Simulation summary

Formula & Symmetry & System & experiment & Functional & Remark & Result \\
\hline
PtNiGeSi & P4mm & (110) surface, 9.4 Å film & - & r2SCAN & doubtful: it includes the strain energy of another functional's geometry & surface energy 0.69 J/m² \\
zircon-type LuVO4 & I41/amd & (110) surface, 7.5 Å film & - & SevenNet-0 (machine-learned potential) & - & surface energy 0.79 J/m² \\
MoSeTe & P6$_{3}$mc & sheet, N = 3 layers & - & LDA & doubtful & ionization energy 5.74 eV \\
ordered In$_{0.5}$Ga$_{0.5}$S$_{0.5}$Se$_{0.5}$ & R3m & sheet, 1-layer slab & - & r2SCAN & doubtful & electron affinity 3.78 eV \\
titanium nitride (TiN) & - & (110) slab, 5.9-Å-thick slab & TiN (Fm-3m): work function = 3.74 eV (approximate value) & PBEsol & - & work function 3.35 eV \\
SnSi3Ge4 & P-43m & - & - & r2SCAN & - & density 4.460 g/cm³; mean distance to the nearest neighbour 2.445 Å; lattice constant a 5.685 Å; mean distance from Si to its 4 nearest neighbours 2.427 Å; mean distance from Sn to its 4 nearest neighbours 2.574 Å \\
1T-TaS2 & P-3m1 & sheet, 1 layer & - & rev-vdW-DF2 & - & density of states within about 0.2 eV of the Fermi level 0.523 states/eV per atom \\
CaCuO2 & P4/mmm & neutral Ca vacancy, 32-atom cell, from the pure elements & - & vdW-DF2 & doubtful: it includes the strain energy of another functional's geometry & formation energy 7.00 eV \\
Au-Ag-Al compound AuAgAl & R3m & (11$\bar{2}$0) slab, 4.4-Å-thick slab & - & PBEsol & - & work function 4.68 eV \\
β-MnNi(110) surface & - & 6.1-Å-thick slab & - & PBEsol & - & magnetic moment 2.15 μB per atom \\
demicheleite-(Br) (BiSBr) & - & I$_{\mathrm{S}}$ defect, 1 of 8 replaced & - & PBE+D3(BJ) & - & lattice constant a 8.149 Å; lattice constant b 4.125 Å; lattice constant c 9.971 Å; mean distance from the doped site to its 3 nearest neighbours 3.094 Å; change in volume per atom 4.167 % \\
TaSSe & P3m1 & - & - & PBE+D3(BJ) & doubtful & density of states within about 0.4 eV of the Fermi level 0.635 states/eV per atom \\